Formula & Space group & Theory & Result \\
\hline
RbSnF$_{3}$ & Pnma, #62 & r2SCAN & mass density 4.31 g/cc; energy relative to the most stable decomposition products 6 meV per atom; E$_{coh}$ 4.03 eV per atom \\
ThVO4Br & C2/m & r²SCAN+rVV10 & mass density 5.72 g/cc; energy relative to the most stable decomposition products -46 meV per atom; E$_{coh}$ 6.50 eV per atom \\
NbRu$_{3}$RhGa$_{3}$ & R-3m, #166 & PBEsol & mass density 10.59 g/cc; energy relative to the most stable decomposition products 51 meV per atom; density of states at the Fermi energy 0.38 per eV per atom \\
Mo$_{4}$O$_{9}$F$_{3}$ & R3, #146 & r2SCAN & mass density 4.36 g/cc; energy relative to the most stable decomposition products 45 meV per atom; E$_{coh}$ 5.43 eV per atom; density of states at the Fermi energy 0.34 per eV per atom \\
Li4H2Te3 & P-3m1 & r²SCAN+D4 & mass density 3.30 g/cc; energy relative to the most stable decomposition products 142 meV per atom \\
Er$_{10}$Bi$_{2}$Pt$_{2}$Sn$_{7}$Ge$_{3}$O$_{42}$ & C2/m, #12 & r2SCAN & mass density 8.69 g/cc \\
HfTiV$_{4}$ & R3m, #160 & r2SCAN & mass density 7.47 g/cc; energy relative to the most stable decomposition products 78 meV per atom; E$_{coh}$ 4.88 eV per atom; density of states at the Fermi energy 1.37 per eV per atom \\
CsB3Se5 & P21/c & r2SCAN & mass density 4.41 g/cc; energy relative to the most stable decomposition products 27 meV per atom; E$_{coh}$ 4.02 eV per atom \\